Calculated properties

compound  case  method  remark  result
amorphous 4:2:3 indium-gallium-zinc oxide  nearest metal to an H on metal at an O vacancy holding one H (charge -1; with two electrons trapped on metals)  r²SCAN ΔSCF  not checked against measurements; a learned potential made the glass; most sites may ionize in a larger cell; some sites include a lasting rearrangement of the glass; most sites are probably less stable than at charge +1  scatter (1σ) of the core-level In 3d binding-energy shift (over 6 sites where that is In) 0.28 eV
amorphous 4:1:1 indium-gallium-zinc oxide  nearest metal to an H on metal at an O vacancy holding one H (charge +1)  r²SCAN ΔSCF  not checked against measurements; a learned potential made the glass; some sites include a lasting rearrangement of the glass  scatter (1σ) of the core-level In 3d binding-energy shift (over 14 sites where that is In) 0.16 eV
In-Zn-O in the amorphous phase (In:Zn at. ratio 1:1)  nearest metal to an H on metal at an O vacancy holding two H (charge +2)  HSE06 ΔSCF on r²SCAN geometries  not checked against measurements; a learned potential made the glass; some sites include a lasting rearrangement of the glass  scatter (1σ) of the core-level In 3d binding-energy shift (over 4 sites where that is In) 0.24 eV
amorphous In-Ga-Zn oxide (In:Ga:Zn = 2:3:1)  metal atom (of those within 4 Å) whose 1s level changes most at interstitial H (charge +1)  HSE06 ΔSCF on r²SCAN geometries  not checked against measurements; a learned potential made the glass; some sites aren't minima in HSE06; some sites include a lasting rearrangement of the glass  scatter (1σ) of the core-level In 3d binding-energy shift (over 12 sites where that is In) 0.21 eV
amorphous 3:1:1 indium-gallium-zinc oxide  metal with a share of the trapped electrons at an O vacancy holding one H (charge -1; with two electrons trapped on metals)  r²SCAN ΔSCF  not checked against measurements; a learned potential made the glass; most sites may ionize in a larger cell; some sites include a lasting rearrangement of the glass; most sites are probably less stable than at charge +1  scatter (1σ) of the core-level In 3d binding-energy shift (over 33 sites where that is In) 0.23 eV; scatter (1σ) of the core-level Zn 2p binding-energy shift (over 5 sites where that is Zn) 0.16 eV
amorphous In-Zn oxide (In:Zn = 5:1)  nearest metal to an H on metal at interstitial H (charge -1)  r²SCAN ΔSCF  not checked against measurements; a learned potential made the glass; some sites aren't minima in HSE06; some sites include a lasting rearrangement of the glass; most sites probably have a lower form  scatter (1σ) of the core-level In 3d binding-energy shift (over 25 sites where that is In) 0.28 eV